When GeScBiTe4 (space group I-4m2) (+2% uniaxial strain along [001]) is calculated with DFT-r2SCAN, the energy relative to the unstrained cell is 3.939 meV/atom and the uniaxial stress, positive in tension is 1.887 GPa. We ran MACE-MPA-0 (machine-learned potential) on ordered Ge0.25Si0.75O2 (space group C2) (under biaxial strain of -1.6% in the (100) plane) and found that its energy relative to the unstrained cell is 1.035 meV/atom and its mean in-plane stress, positive in tension is -0.664 GPa.